Calculated properties

PBEsol run on Ni3Pd3CoMn [P-4m2] finished: DOS within ~0.2 eV of EF = 1.111 states/eV per atom, spin polarization around the Fermi energy = -65.66 %, largest local spin magnetic moment μ_spin = 3.665 μ_B
r²SCAN+D3(BJ) run on Pb5C4Ge [P3m1], at 1 GPa finished: DOS within ~0.2 eV of EF = 0.220 states/eV per atom
PBEsol run on rutile-type WO2 finished: DOS within ~0.2 eV of EF = 0.265 states/eV per atom
PW91 run on Ga6Na3K [I4mm] finished: DOS within ~0.2 eV of EF = 0.067 states/eV per atom
LDA run on SiGe [I-4m2] finished: DOS within ~0.2 eV of EF = 0.357 states/eV per atom, mean magnitude of the group velocity on the Fermi surface = 13.38 10⁵ m/s
PBE+D2 run on AgTi2 [I4/mmm] finished: DOS within ~0.2 eV of EF = 0.715 states/eV per atom, mean magnitude of the group velocity on the Fermi surface = 3.273 10⁵ m/s
optB88-vdW run on Fe3ReN [Pm-3m] finished: DOS within ~0.2 eV of EF = 1.336 states/eV per atom, spin polarization around the Fermi energy = 47.65 %, largest local spin magnetic moment μ_spin = 1.450 μ_B
LDA run on LaIr2 [Fd-3m], +1.2% uniaxial strain along [110] (remark: doubtful) finished: DOS within ~0.2 eV of EF = 0.567 states/eV per atom
PBE run on CoF3 [R-3c], sheared by +1.8% between the [11-20] and [0001] axes finished: DOS within ~0.2 eV of EF = 0.859 states/eV per atom, spin polarization around the Fermi energy = -58.17 %, largest local spin magnetic moment μ_spin = 1.848 μ_B, E_strain = 0.693 meV atom⁻¹, shear stress σs = 1.012 GPa [experimental value: unstrained CoF3 (R-3c): ordered moment 4.4 μB (for Co, 4.2 K)]
LAK run on Al3Cu4Ag3 [P3m1], +4.5% equibiaxial strain in (0001) finished: DOS within ~0.2 eV of EF = 0.249 states/eV per atom
PBE run on Nb3W4 [Cm], +4.5% shear strain between [010] and [001] (remark: doubtful: the differences between the cells may be largely numerical noise or rounding) finished: DOS within ~0.2 eV of EF = 0.554 states/eV per atom
PBE run on NiCo3Ge4 [R3], +1.6% equibiaxial strain in (0001) (remark: doubtful: the k-mesh, or the interpolation on it, may be too coarse) finished: DOS within ~0.2 eV of EF = 0.442 states/eV per atom
WC run on AuCu3-type In3Sc [Pm-3m] finished: DOS within ~0.2 eV of EF = 0.514 states/eV per atom
PBEsol run on GeSiC [P3m1] finished: DOS within ~0.2 eV of EF = 0.230 states/eV per atom
r2SCAN run on Cs-I finished: DOS within ~0.2 eV of EF = 1.168 states/eV per atom, mean magnitude of the group velocity on the Fermi surface = 6.184 10⁵ m/s, VRH shear modulus G = 0.66 GPa, Young's modulus E in the Hill approximation = 1.77 GPa, elastic stiffness c11 = 2.17 GPa, elastic stiffness c12 = 1.65 GPa [experimental value: shear modulus 0.647 GPa (A2 (bcc)), Young's modulus 1.7 GPa (bcc, 300 K, annealed), C11 2.47 GPa (bcc), C12 2.06 GPa (cubic, single crystal, 78 K)]
r2SCAN run on Ir2YSi2 [I4/mmm], under an applied pressure of 3 GPa finished: DOS within ~0.2 eV of EF = 0.309 states/eV per atom